Simulation summary

compound & system & method & remark & net Al growth per cycle (400 °C) [atoms/nm²] & net Ni growth per cycle (400 °C) [atoms/nm²] \\
\hline
thermal ALD of Ni2Al3 on Al-terminated Ni2Al3(10-11) from Ni(Me-amd)2, then Al(CH3)3 & doses: 10 Pa for 2 s then 100 Pa for 10 s, with 5 s purges, Me-amd: N,N'-dimethylacetamidinate & a mean-field microkinetic model on rev-vdW-DF2 (worse than guessing on published processes) & this model missed its lab check; growth from the precursor alone may be false; the precursor already loosens a ligand as it lands; the model has no sink for the precursor's carbon, so any that stays limits growth; saturation is unsure, as dense layers rebuild the surface; by-products leave only because the model's crowding weakens their binding; the cycles deposit an excess of the co-reactant's metal, with solid C favoured; the co-reactant alone keeps depositing its own metal & 3.7 & 0.00 \\